Computed values

the reaction CH3CHCH2* → CH3CHCH* + H* on Si-terminated IrSi(011) (axes b < a < c) by optB88-vdW//rev-vdW-DF2 (remark: not checked against measurements) => reaction energy E_rxn, non-interacting separate adsorbates 0.32 eV
Li-Ta co-doped wurtzite AlN with 8.33% Li and 8.33% Ta on the cation sites, unstressed, disorder represented by a single Al40Li4Ta4N48 quasirandom cell by hybrid DFT (HSE06) (remark: not checked against measurements) => unit-cell parameter a 3.166 Å, lattice constant c 4.944 Å
HF2⁻-mediated Si–N bond breaking in the SiF3-NH2 cluster model of silicon nitride in water, extra explicit waters: 3, etchant: 1 M, mechanism: associative by ωB97M-V/SMD//B3LYP-D4 (remark: this method missed its lab check) => G(TS4) − G(separated reactants) for Si–N cleavage with H transfer at 25 °C -33.8 kJ mol⁻¹, relative free energy of the product complex (PC) at 25 °C, with the sum of the isolated reactants set to zero -104.9 kJ mol⁻¹
OH-terminated α-Al2O3(0001) with 15.3 bridging OH nm⁻², band of the Hf-O stretch of O bonded to C and Hf (one mode per cell) at the reacting site after the step O-H* + Hf(MeCp)2Me(OMe) → O-Hf(MeCp)2(OMe)* + CH4, cell area 1.4 nm² by r2SCAN+rVV10 (remark: not checked against measurements; the product may have lower forms; less sure, as it couples to atoms that were held) => IR intensity per cell with the field normal to the surface 0.0 km/mol